[r2SCAN+rVV10] CrVO2(OH)2 (Pmn2_1): shear modulus μ = 79 GPa, modulus of elasticity in tension = 199 GPa
[PBEsol] PrAg2Al3 (P6/mmm): enthalpy of formation = -0.40 eV/atom
[r2SCAN] Be7Al2SiB2O15 (R3m): density = 3.10 g cm⁻³, decomposition energy (negative if stable) = 159 meV atom⁻¹, cohesive energy of the solid = 6.28 eV/atom
[r2SCAN] aragonite-type SrCO3: density = 3.80 g cm⁻³, decomposition energy (negative if stable) = -455 meV atom⁻¹, cohesive energy of the solid = 6.05 eV/atom [experiment: density = 3.7 g/cm³ (strontianite, 298 K)]